{"compound": "intermetallic BaMg₂AuIn", "space_group": "#107", "method": "r²SCAN", "ρ × λ (worst axis) [×10⁻¹⁶ Ω m²]": 18.9}